Simulation summary

We ran r2SCAN on monoclinic Ni-Pd-Pt compound Ni2Pd4Pt3 (C2/m) and found that its mean Bader atomic volume of nickel is 10.4 Å^3, its mean Bader atomic volume of palladium is 14.5 Å^3 and its mean Bader atomic volume of platinum is 16.8 Å^3.
When RbKSn2Bi2 (P3m1) is calculated with r²SCAN + spin-orbit coupling, the spin-splitting energy ΔE (VB) is 120 meV, the conduction-electron spin splitting is 6 meV and the spin-splitting coefficient α for conduction electrons is 0.17 eV Å.
When triclinic C26H16N8O2 (P-1) is calculated with r²SCAN+rVV10, the mean net atomic charge of C from Bader analysis is 0.29 e, the mean net atomic charge of H from Bader analysis is 0.21 e, the mean net atomic charge of O from Bader analysis is -1.24 e and the mean net atomic charge of N from Bader analysis is -1.04 e.
When hexagonal lanthanum magnesium germanide (La2Mg6Ge3) (P-62m) is calculated with r2SCAN, the L* (CIELAB colour) is 81, the CIELAB red-green coordinate a* is 4, the colour coordinate b* is 4 and the chroma C* is 6.
When triclinic BaSbSe2F (P-1) is calculated with HSE06, the computed bandgap energy is 1.88 eV.
When monoclinic cesium cerium indium arsenide (Cs2CeIn2As4) (C2/m) is calculated with r²SCAN+rVV10, the electron m* (∥ b) is 12 m_0.
We ran r2SCAN on YbNi3Ga2 (P6/mmm) and found that its per-atom electron population of the occupied Yb(5d) states is 2.0, its occupied Yb 5d band centre relative to EF is -3.79 eV, its per-atom electron population of the occupied Yb(4f) states is 13.7, its occupied Yb 4f band centre relative to EF is -0.47 eV, its per-atom electron population of the occupied Ni(3d) states is 8.9 and its occupied Ni 3d band centre relative to EF is -2.03 eV.
We ran r2SCAN on TiMoB4 (Immm) and found that its reflectivity (450 nm) is 53 %, its reflectivity (550 nm) is 66 %, its reflectivity (633 nm) is 70 % and its reflectivity (650 nm) is 70 %.
We ran HSE06 on triclinic Ge2VF8 (P-1) and found that its computed smallest direct gap is 2.60 eV.
We ran r²SCAN+U shifted to the HSE06 gap on monoclinic lanthanum zinc manganese oxide (La2ZnMnO6) (C2/m) and found that its index of refraction at 42° to the a-axis for a wavelength of 589 nm is 2.38, its refractive index at 589 nm for light polarized at 18° to b is 2.39 and its principal refractive index at 589 nm (axis inclined 3° to c) is 2.43.
When orthorhombic Ti-Zn compound TiZn4 (Imma) is calculated with r2SCAN, the K0 is 107 GPa.
When cubic bismuth palladium sulfide (BiPdS) (P213) is calculated with r2SCAN, the per-atom electron population of the occupied Bi(6s) states is 1.8, the occupied Bi 6s band centre relative to EF is -10.96 eV, the per-atom electron population of the occupied Bi(6p) states is 2.7, the occupied Bi 6p band centre relative to EF is -3.51 eV, the per-atom electron population of the occupied Pd(4d) states is 9.1 and the occupied Pd 4d band centre relative to EF is -3.22 eV.